Computed values

Pb-doped SiGe (F-43m, 7.3×10²⁰ cm⁻³, 3.12% of Si sites substituted), ordered alloy, periodic array of neutral dopants, at the undoped r2SCAN lattice, no spin-orbit coupling by HSE06 on r2SCAN geometries (remark: this method missed its lab check) => calculated change in Eg with doping (host-like valence edge to host-like conduction edge) -0.069 eV
ZnO:Si (P63mc, [Si] = 1.2×10²¹ cm⁻³, 2.78% of Zn sites), periodic array of neutral dopants, at the undoped r2SCAN lattice, no spin-orbit coupling by LAK on r2SCAN geometries (remark: the same calculation in HSE06 missed its lab check) => calculated change in Eg with doping (host-like valence edge to host-like conduction edge) -0.096 eV
SnO2 (P42/mnm) at a substitutional Ta doping level of 5.7×10²⁰/cm³ (2.08% of Sn positions), periodic array of neutral dopants, at the undoped r2SCAN lattice, no spin-orbit coupling by r2SCAN (remark: the same calculation in HSE06 missed its lab check) => calculated change in Eg with doping (host-like valence edge to host-like conduction edge) 0.053 eV
In2O3 (Ia-3) with Sc on 6.25% of the In sites (1.9×10²¹ cm⁻³), periodic array of neutral dopants, site beside 6 O, at the undoped r2SCAN lattice, site symmetry 2, no spin-orbit coupling by LAK on r2SCAN geometries (remark: the same calculation in HSE06 missed its lab check; another form is close in energy, and other methods may prefer it) => calculated change in Eg with doping (host-like valence edge to host-like conduction edge) 0.183 eV
Bi-substituted Si3Ge (P-4m2, 6.25% of Ge atoms replaced, dopant density 7.5×10²⁰ cm⁻³), ordered alloy, periodic array of neutral dopants, at the undoped r2SCAN lattice, no spin-orbit coupling by LAK on r2SCAN geometries (remark: the same calculation in HSE06 missed its lab check) => calculated change in Eg with doping (host-like valence edge to host-like conduction edge) -0.198 eV
SiGe (F-43m) with C on 3.7% of the Si sites (8.7×10²⁰ cm⁻³), ordered alloy, periodic array of neutral dopants, at the undoped r2SCAN lattice, no spin-orbit coupling by TASK on r2SCAN geometries (remark: the same calculation in HSE06 missed its lab check; other states lie between the host-like edges) => calculated change in Eg with doping (host-like valence edge to host-like conduction edge) 0.022 eV
Nb-doped 2H-MoS2 (P63/mmc, 12.5% of Mo sites substituted, 2.3×10²¹ cm⁻³), bulk layered crystal, periodic array of neutral dopants, at the undoped r2SCAN+rVV10 lattice, no spin-orbit coupling by LAK on r2SCAN+rVV10 geometries (remark: the same calculation in HSE06 missed its lab check) => calculated change in Eg with doping (host-like valence edge to host-like conduction edge) -0.140 eV
In-doped 4H-SiC (P6₃mc, 1.3×10²¹ cm⁻³, 2.78% of C sites substituted), periodic array of neutral dopants, site beside 4 Si (hexagonal), at the undoped r2SCAN lattice, site symmetry 3m, no spin-orbit coupling by LAK on r2SCAN geometries (remark: not checked against measurements; another form is close in energy, and other methods may prefer it) => calculated change in Eg with doping (host-like valence edge to host-like conduction edge) 0.133 eV
Be-doped InGaZnO4 (R3m, 11.1% of Zn sites substituted, 1.4×10²¹ cm⁻³), crystal with Ga and Zn in separate layers, periodic array of neutral dopants, at the undoped r2SCAN lattice, no spin-orbit coupling by TASK on r2SCAN geometries (remark: the same calculation in HSE06 missed its lab check) => calculated change in Eg with doping (host-like valence edge to host-like conduction edge) 0.086 eV
P-doped 4H-SiC (P6₃mc, 3.0×10²¹ cm⁻³, 6.25% of Si sites substituted), periodic array of neutral dopants, site beside 4 C (quasi-cubic), at the undoped r2SCAN lattice, site symmetry 3m, no spin-orbit coupling by TASK on r2SCAN geometries (remark: the same calculation in HSE06 missed its lab check; another form is close in energy, and other methods may prefer it) => calculated change in Eg with doping (host-like valence edge to host-like conduction edge) -0.094 eV
bulk Si (Fd-3m) containing As_Si defects at a site fraction of 1.85% (9.2×10²⁰ cm⁻³), periodic array of neutral dopants, at the undoped r2SCAN lattice, no spin-orbit coupling by LAK on r2SCAN geometries (remark: the same calculation in HSE06 missed its lab check) => calculated change in Eg with doping (host-like valence edge to host-like conduction edge) -0.013 eV
2H-stacked WS2 (P63/mmc) in which arsenic substitutes for 2.08% of the sulfur atoms (impurity density 7.7×10²⁰ cm⁻³), bulk layered crystal, periodic array of neutral dopants, at the undoped r2SCAN+rVV10 lattice, no spin-orbit coupling by LAK on r2SCAN+rVV10 geometries (remark: the same calculation in HSE06 missed its lab check) => calculated change in Eg with doping (host-like valence edge to host-like conduction edge) -0.064 eV
2H-stacked MoS2 (P63/mmc) in which vanadium substitutes for 2% of the molybdenum atoms (impurity density 3.7×10²⁰ cm⁻³), bulk layered crystal, periodic array of neutral dopants, at the undoped r2SCAN+rVV10 lattice, no spin-orbit coupling by LAK on r2SCAN+rVV10 geometries (remark: the same calculation in HSE06 missed its lab check) => calculated change in Eg with doping (host-like valence edge to host-like conduction edge) -0.032 eV
Tl-doped β-Ga2O3 (C2/m, 4.17% of Ga sites substituted, 1.6×10²¹ cm⁻³), periodic array of neutral dopants, site beside 6 O, at the undoped r2SCAN lattice, site symmetry m, no spin-orbit coupling by LAK on r2SCAN geometries (remark: the same calculation in HSE06 missed its lab check) => calculated change in Eg with doping (host-like valence edge to host-like conduction edge) -0.166 eV
2H-WS2 (P63/mmc) with Cl on 1.56% of the S sites (5.7×10²⁰ cm⁻³), bulk layered crystal, periodic array of neutral dopants, at the undoped r2SCAN+rVV10 lattice, no spin-orbit coupling by r2SCAN on r2SCAN+rVV10 geometries (remark: the same calculation in HSE06 missed its lab check) => calculated change in Eg with doping (host-like valence edge to host-like conduction edge) -0.057 eV
bulk Ge (Fd-3m) containing In_Ge defects at a site fraction of 0.781% (3.4×10²⁰ cm⁻³), periodic array of neutral dopants, at the undoped r2SCAN lattice, no spin-orbit coupling, conduction band edge taken at L by LAK on r2SCAN geometries (remark: the same calculation in HSE06 missed its lab check) => calculated change in Eg with doping (host-like valence edge to host-like conduction edge) -0.062 eV